Formula; Symmetry; Theory; Result
Ba2LaRuO6; R-3; HSE06; calculated least direct gap 2.57 eV
rhombohedral AcHI; R-3m; r2SCAN+rVV10; "mean Bader basin volume (Ac) 30.1 Å³; mean Bader basin volume (H) 11.1 Å³; mean Bader basin volume (I) 48.3 Å³"
SrAs2O6; P-31m; r2SCAN; "hole mass (in the ab plane) 6.7 m_e; hole mass (along c) 6.2 m_e"
tetragonal TlPuSe4; P4/nbm; r2SCAN+rVV10; "electrons per atom (filled shells, Tl 6s) 1.9; band centre from the valence band top (filled shells, Tl 6s) -4.92 eV; electrons per atom (filled shells, Tl 6p) 0.9; electrons per atom (filled shells, Pu 6d) 2.2; electrons per atom (filled shells, Pu 5f) 5.3; band centre from the valence band top (filled shells, Pu 5f) -1.01 eV"